DFT results

MgHf5Ir6 in C2/m
functional: SCAN+rVV10
density of states within about 0.4 eV of the Fermi energy: 0.473 states/eV per atom

As2Cs3Li3 in R-3m, As-site Te (Te_As), on 1 of 8 sublattice sites
functional: WC
remark: doubtful: it includes the strain energy of another functional's geometry
substitution energy E_sub: -0.56 eV

GaMn2W in P4/mmm
functional: PBEsol
atomic volume: 12.5 A^3/atom

Cu3Ir in P6_3/mmc
functional: SevenNet-l3i5 (machine-learned potential)
atomic volume: 12.8 A^3/atom

AsNbO5 in P4/n, (100)-oriented surface, thickness t = 9.9 Å
functional: r²SCAN+D3(BJ)-ATM+SOC
remark: doubtful: it includes the strain energy of another functional's geometry
γ_surf: 1.33 J m⁻²

Nb2PtRh5 in Fmm2, close pair
functional: rev-vdW-DF2
remark: doubtful: the average over energy may be far from the value at the Fermi level itself, and can even change the other way
density of states within about 0.4 eV of the Fermi energy: 0.600 states/eV per atom

Po3Ra2Sr in P-3m1, (10-10)-oriented surface, thickness t = 8.7 Å
functional: PBEsol
γ_surf: 0.56 J m⁻²

Mo3N6NbTi2 in R3
functional: r2SCAN
density of states within about 0.4 eV of the Fermi energy: 0.344 states/eV per atom

Al9NbTiW in Cm, neutral Al vacancy (V_Al) (next to 8 Al, 3 Ti and 1 W), 36 atoms per supercell
functional: PBEsol
density of states within about 0.4 eV of the Fermi energy: 0.326 states/eV per atom

Al2As4In3P in Imm2, (100)-oriented surface, thickness t = 8.3 Å
functional: LDA
VBM depth below vacuum: 5.19 eV

Ge3Mg8Si in Pm-3m, neutral interstitial Ge (Ge_i), 24 atoms per supercell
functional: PBEsol
remark: doubtful: the moment doesn't fit the electron count, so bands are partly filled on this k-mesh
total magnetization of the cell: 0.825 Bohr magnetons
largest local magnetic moment (spin contribution): 0.035 Bohr magnetons

B2Fe5Si in I4/mcm, Si-site Mg (Mg_Si), on 1 of 4 sublattice sites
functional: PBEsol
remark: doubtful: it relaxed to a cell whose proportions differ from the given one's by over 8%
density of states within about 0.4 eV of the Fermi energy: 0.885 states/eV per atom
DOS spin polarization near EF: -40.37 %
total magnetization of the cell: 31.77 Bohr magnetons
largest local magnetic moment (spin contribution): 1.925 Bohr magnetons

GeIr2Mg4Si in P-6m2, Ge-site Ga (Ga_Ge), on 1 of 4 sublattice sites
functional: MACE-MPA-0 (machine-learned potential)
substitution energy E_sub: -0.16 eV

I6MnSbTl in P312, (11-20)-oriented surface, thickness t = 7.5 Å
functional: r2SCAN
calculated bandgap: 2.40 eV

GeNb4Se8 in P-1, neutral Ge antisite on the Nb site (Ge_Nb) (site 1 of 2), 26 atoms per supercell
functional: r²SCAN+rVV10
mean outward NN displacement Δr around the defect: 0.068 Å
greatest distance moved by any host atom: 0.322 Å

Hf2S in P-3m1, (11-20)-oriented surface, thickness t = 10.3 Å
functional: r2SCAN
density of states within about 0.2 eV of the Fermi energy: 0.482 states/eV per atom